compound	space group	method	result	measured
YMgScSe4	Imma, No. 74	r2SCAN+rVV10 shifted to the HSE06 gap	static index of refraction (electronic only) 2.47; high-frequency relative permittivity 6.11; 589 nm refractive index 2.69; long-wavelength birefringence 0.024; optical anisotropy Δn (589 nm) 0.049; direct-transition absorption onset at α = 1 × 10⁴ cm⁻¹ 2.62 eV	-
KNaTiS3	Cmcm, No. 63	r2SCAN+rVV10 shifted to the HSE06 gap	static index of refraction (electronic only) 2.23; high-frequency relative permittivity 4.97; 589 nm refractive index 2.48; long-wavelength birefringence 0.231; optical anisotropy Δn (589 nm) 0.444; direct-transition absorption onset at α = 1 × 10⁴ cm⁻¹ 2.43 eV	-
C10H12N4O5	P-1, No. 2	r2SCAN+rVV10 shifted to the HSE06 gap	static index of refraction (electronic only) 1.70; high-frequency relative permittivity 2.91; 589 nm refractive index 1.73; long-wavelength birefringence 0.133; optical anisotropy Δn (589 nm) 0.142; Abbe number 39	-
CsRb3K2As2	P3m1, No. 156	r2SCAN+rVV10 shifted to the HSE06 gap	static index of refraction (electronic only) 2.59; high-frequency relative permittivity 6.69; 589 nm refractive index 2.79; long-wavelength birefringence 0.134; optical anisotropy Δn (589 nm) 1.065; direct-transition absorption onset at α = 1 × 10⁴ cm⁻¹ 0.88 eV	-
Na2BiAtO6	P21/c, No. 14	r2SCAN shifted to the HSE06 gap	static index of refraction (electronic only) 2.62; high-frequency relative permittivity 6.89; 589 nm refractive index 3.69; long-wavelength birefringence 0.025; optical anisotropy Δn (589 nm) 0.441; direct-transition absorption onset at α = 1 × 10⁴ cm⁻¹ 1.74 eV	-
La3As2O7Cl	P42/mnm, No. 136	r2SCAN shifted to the HSE06 gap	static index of refraction (electronic only) 1.90; high-frequency relative permittivity 3.61; 589 nm refractive index 1.94; long-wavelength birefringence 0.003; optical anisotropy Δn (589 nm) 0.004; Abbe number 34	-
Na2TiO2S	C2/c, No. 15	r2SCAN shifted to the HSE06 gap	static index of refraction (electronic only) 1.94; high-frequency relative permittivity 3.75; 589 nm refractive index 2.00; long-wavelength birefringence 0.188; optical anisotropy Δn (589 nm) 0.232; Abbe number 19	-
SrLa2Te4	Cmcm, No. 63	r2SCAN+rVV10 shifted to the HSE06 gap	static index of refraction (electronic only) 2.70; high-frequency relative permittivity 7.27; 589 nm refractive index 3.14; long-wavelength birefringence 0.031; optical anisotropy Δn (589 nm) 0.107; direct-transition absorption onset at α = 1 × 10⁴ cm⁻¹ 1.93 eV	-
α-BiBr	C2/m, No. 12	r2SCAN+rVV10 shifted to the HSE06 gap	static index of refraction (electronic only) 2.96; high-frequency relative permittivity 8.78; 589 nm refractive index 3.28; long-wavelength birefringence 0.217; optical anisotropy Δn (589 nm) 0.514; direct-transition absorption onset at α = 1 × 10⁴ cm⁻¹ 1.13 eV	-
ScAsTe	Pnma, No. 62	r2SCAN shifted to the HSE06 gap	static index of refraction (electronic only) 4.84; high-frequency relative permittivity 23.4; 589 nm refractive index 4.71; long-wavelength birefringence 0.813; optical anisotropy Δn (589 nm) 0.610; direct-transition absorption onset at α = 1 × 10⁴ cm⁻¹ 0.61 eV	-
Sc2Ni2BiSb	Pm, No. 6	r2SCAN shifted to the HSE06 gap + spin-orbit coupling	static index of refraction (electronic only) 4.28; high-frequency relative permittivity 18.3; 589 nm refractive index 4.63; long-wavelength birefringence 0.005; optical anisotropy Δn (589 nm) 0.095; direct-transition absorption onset at α = 1 × 10⁴ cm⁻¹ 1.05 eV	-
CsPmCdTe3	Cmcm, No. 63	r2SCAN+rVV10 shifted to the HSE06 gap	static index of refraction (electronic only) 2.55; high-frequency relative permittivity 6.48; 589 nm refractive index 2.86; long-wavelength birefringence 0.153; optical anisotropy Δn (589 nm) 0.308; direct-transition absorption onset at α = 1 × 10⁴ cm⁻¹ 2.29 eV	-
LuBr3	R-3, No. 148	r2SCAN+rVV10 shifted to the HSE06 gap	static index of refraction (electronic only) 1.89; high-frequency relative permittivity 3.58; 589 nm refractive index 1.94; long-wavelength birefringence 0.027; optical anisotropy Δn (589 nm) 0.030; Abbe number 30	-
Bi3Mn4O12(NO3)	P312, No. 149	r2SCAN+U+rVV10 shifted to the HSE06 gap	static index of refraction (electronic only) 2.40; high-frequency relative permittivity 5.78; 589 nm refractive index 2.57; long-wavelength birefringence 0.138; optical anisotropy Δn (589 nm) 0.152; direct-transition absorption onset at α = 1 × 10⁴ cm⁻¹ 2.63 eV	-
KMnScTe3	Cmcm	r2SCAN+rVV10 shifted to the HSE06 gap	static index of refraction (electronic only) 2.73; high-frequency relative permittivity 7.47; 589 nm refractive index 3.50; long-wavelength birefringence 0.311; optical anisotropy Δn (589 nm) 0.876; direct-transition absorption onset at α = 1 × 10⁴ cm⁻¹ 2.03 eV	-
BiSeI	P21/m, No. 11	r2SCAN shifted to the HSE06 gap + spin-orbit coupling	static index of refraction (electronic only) 3.24; high-frequency relative permittivity 10.5; 589 nm refractive index 3.61; long-wavelength birefringence 0.382; optical anisotropy Δn (589 nm) 0.065; direct-transition absorption onset at α = 1 × 10⁴ cm⁻¹ 1.27 eV	-
Na7O2I2Cl	I4/mmm	r2SCAN shifted to the HSE06 gap	static index of refraction (electronic only) 1.73; high-frequency relative permittivity 3.00; 589 nm refractive index 1.78; long-wavelength birefringence 0.001; optical anisotropy Δn (589 nm) 0.001; Abbe number 23	-
TlVBr4	C2/m, No. 12	r2SCAN+U+rVV10 shifted to the HSE06 gap	static index of refraction (electronic only) 2.20; high-frequency relative permittivity 4.86; 589 nm refractive index 2.44; long-wavelength birefringence 0.271; optical anisotropy Δn (589 nm) 0.505; direct-transition absorption onset at α = 1 × 10⁴ cm⁻¹ 2.00 eV	-
CdTaSbO6	P-31c, No. 163	r2SCAN shifted to the HSE06 gap	static index of refraction (electronic only) 2.00; high-frequency relative permittivity 4.01; 589 nm refractive index 2.05; long-wavelength birefringence 0.125; optical anisotropy Δn (589 nm) 0.135; Abbe number 33	-
Pr5C2Br9	P21/c	r2SCAN+rVV10 shifted to the HSE06 gap	static index of refraction (electronic only) 2.28; high-frequency relative permittivity 5.21; 589 nm refractive index 2.66; long-wavelength birefringence 0.185; optical anisotropy Δn (589 nm) 0.478; direct-transition absorption onset at α = 1 × 10⁴ cm⁻¹ 2.16 eV	-
Rb4MgH6	P4/mnc	r2SCAN shifted to the HSE06 gap	static index of refraction (electronic only) 1.64; high-frequency relative permittivity 2.67; 589 nm refractive index 1.68; long-wavelength birefringence 0.012; optical anisotropy Δn (589 nm) 0.012; Abbe number 18	-
Ca4RuN4	P-1	r2SCAN shifted to the HSE06 gap	static index of refraction (electronic only) 3.22; high-frequency relative permittivity 10.4; 589 nm refractive index 2.70; long-wavelength birefringence 0.469; optical anisotropy Δn (589 nm) 0.673; direct-transition absorption onset at α = 1 × 10⁴ cm⁻¹ 1.17 eV	-
Ba5B4TeO14	P4/mnc, No. 128	r2SCAN shifted to the HSE06 gap	static index of refraction (electronic only) 1.77; high-frequency relative permittivity 3.15; 589 nm refractive index 1.79; long-wavelength birefringence 0.039; optical anisotropy Δn (589 nm) 0.042; Abbe number 53	-
CaHfTeO6	P-31c, No. 163	r2SCAN shifted to the HSE06 gap	static index of refraction (electronic only) 1.85; high-frequency relative permittivity 3.41; 589 nm refractive index 1.87; long-wavelength birefringence 0.103; optical anisotropy Δn (589 nm) 0.110; Abbe number 45	-
Ba2CuIrO6	I4/m, No. 87	r2SCAN shifted to the HSE06 gap	static index of refraction (electronic only) 2.76; high-frequency relative permittivity 7.64; 589 nm refractive index 3.83; long-wavelength birefringence 0.466; optical anisotropy Δn (589 nm) 1.473; direct-transition absorption onset at α = 1 × 10⁴ cm⁻¹ 2.00 eV	-
Rb2YbMgAs2	P-4m2, No. 115	r2SCAN+rVV10 shifted to the HSE06 gap	static index of refraction (electronic only) 2.57; high-frequency relative permittivity 6.60; 589 nm refractive index 2.72; long-wavelength birefringence 0.099; optical anisotropy Δn (589 nm) 0.021; direct-transition absorption onset at α = 1 × 10⁴ cm⁻¹ 1.61 eV	-
ZnO	I4/m, No. 87	r2SCAN shifted to the HSE06 gap	static index of refraction (electronic only) 1.82; high-frequency relative permittivity 3.32; 589 nm refractive index 1.89; long-wavelength birefringence 0.001; optical anisotropy Δn (589 nm) 0.012; Abbe number 12	ZnO (P63mc): electronic permittivity = 3.7; ZnO (wurtzite, P63mc): refractive index = 2 (300 K); ZnO (zincite, P63mc): size of the birefringence = 0.016 (at 589 nm, natural crystal, 99.63% ZnO)
CsGdMo2O8	P2/c, No. 13	r2SCAN shifted to the HSE06 gap	static index of refraction (electronic only) 1.97; high-frequency relative permittivity 3.87; 589 nm refractive index 2.01; long-wavelength birefringence 0.027; optical anisotropy Δn (589 nm) 0.029; Abbe number 30	-
C4H6FeO6	P212121, No. 19	r2SCAN+U+rVV10 shifted to the HSE06 gap	static index of refraction (electronic only) 1.64; high-frequency relative permittivity 2.70; 589 nm refractive index 1.66; long-wavelength birefringence 0.030; optical anisotropy Δn (589 nm) 0.036; Abbe number 41	-
PdC10N2H10I2	C2/m, No. 12	r2SCAN+rVV10 shifted to the HSE06 gap	static index of refraction (electronic only) 1.97; high-frequency relative permittivity 3.88; 589 nm refractive index 2.08; long-wavelength birefringence 0.191; optical anisotropy Δn (589 nm) 0.314; Abbe number 9.8	-
MgFeSnO4	Imma, No. 74	r2SCAN+U shifted to the HSE06 gap	static index of refraction (electronic only) 1.91; high-frequency relative permittivity 3.63; 589 nm refractive index 1.96; long-wavelength birefringence 0.023; optical anisotropy Δn (589 nm) 0.028; direct-transition absorption onset at α = 1 × 10⁴ cm⁻¹ 3.02 eV	-
Li10PbSi2O10	C2/m, No. 12	r2SCAN shifted to the HSE06 gap	static index of refraction (electronic only) 1.76; high-frequency relative permittivity 3.11; 589 nm refractive index 1.80; long-wavelength birefringence 0.060; optical anisotropy Δn (589 nm) 0.074; Abbe number 30	-